Computed values

Within DD-r²SCANH, a europium dopant on a lanthanum site in La2O7Zr2 pyrochlore (site fraction 1/8) (remark: doubtful) is found to have a calculated widest gap near the Fermi level of 4.138 eV.